Computed values

Crystal, System, Functional, Remark, Bond dissociation energy at 0 K [eV]
gas-phase dissociation ZnH(NMe2) → ZnH + NMe2, -, CCSD(T)//ωB97X-D3(BJ), not checked against measurements, 3.21
splitting of a free CF3OCH3 molecule into neutral CH3OCF2 and F fragments, parent molecule: methyl trifluoromethyl ether, B2GP-PLYP-D3(BJ)//ωB97X-D3(BJ), not checked against measurements, 5.34
gas-phase dissociation GaH(OiPr) → GaH + OiPr, -, ωB97M-V//ωB97X-D3(BJ), not checked against measurements, 2.29
gas-phase dissociation GeMe2(OH)2 → GeMe(OH)2 + CH3, -, PBE0-D3(BJ)//ωB97X-D3(BJ), not checked against measurements, 3.32
the gas-phase dissociation IrH2F2 → IrHF2 + H, -, B2GP-PLYP-D3(BJ)//ωB97X-D3(BJ), not checked against measurements, 2.51
gas-phase dissociation Mo(NtBu)2(NMe2) → Mo(NtBu)2 + NMe2, -, ωB97M-V//ωB97X-D3(BJ), not checked against measurements; a ground state's spin is unsure, 3.62
gas-phase dissociation AlMe2(CF3) → AlMe2 + CF3, -, r2SCAN-D4//ωB97X-D3(BJ), not checked against measurements, 3.26
gas-phase dissociation MoCl(NCMe) → MoCl + MeCN, NCMe: acetonitrile, ωB97M-V//ωB97X-D3(BJ), not checked against measurements; a ground state's spin is unsure, 1.32
splitting of a free CrOF4 molecule into neutral CrOF3 and F fragments, -, r2SCAN-D4//ωB97X-D3(BJ), not checked against measurements; the double hybrid and the other functionals disagree, 2.40
reaction WF2(NH2)(g) → WF2(g) + NH2(g), -, ωB97M-V//ωB97X-D3(BJ), not checked against measurements; a ground state's spin is unsure, 3.73
the gas-phase dissociation AsCl2 → AsCl + Cl, -, PBE0-D3(BJ)//ωB97X-D3(BJ), not checked against measurements, 3.21
the gas-phase dissociation TaCl4(OCH2CF3) → TaCl3(OCH2CF3) + Cl, -, B2GP-PLYP-D3(BJ)//ωB97X-D3(BJ), not checked against measurements, 3.97
the gas-phase dissociation SbFBr2 → SbBr2 + F, -, CCSD(T)//ωB97X-D3(BJ), not checked against measurements, 4.59
gas-phase dissociation Si(SiMe3)F2 → SiF2 + SiMe3, -, ωB97M-V//ωB97X-D3(BJ), not checked against measurements, 1.27
splitting of a free NbF2 molecule into neutral NbF and F fragments, -, B2GP-PLYP-D3(BJ)//ωB97X-D3(BJ), not checked against measurements, 6.70
gas-phase dissociation Ni(CO)2(NMe3) → Ni(CO)2 + NMe3, -, ωB97M-V//ωB97X-D3(BJ), not checked against measurements, 0.98